Q: What does LAK on r2SCAN geometries give for MgZnO2 (Pmc21) with Mo on 12.5% of the Zn sites (2.6×10²¹ cm⁻³) (ordered alloy, periodic array of neutral dopants, at the undoped r2SCAN lattice, site symmetry m, no spin-orbit coupling) (remark: not checked against measurements; the host is distorted throughout the cell; another form is close in energy, and other methods may prefer it; the valence band edge is ill-defined)?
A: The centroid of the lowest majority-spin Mo d-derived conduction-band level above the VBM is 3.68 eV, the bottom of the lowest Mo d level in the majority-spin channel of the conduction band, relative to the valence band maximum is 3.61 eV, the maximum energy of the lowest majority-spin Mo d-like conduction-band resonance above E$_{VBM}$ is 3.74 eV, the occupation of the lowest majority-spin Mo d state in the CB is 0.0 % and the localization on Mo of the lowest majority-spin Mo d level in the CB is 72 %.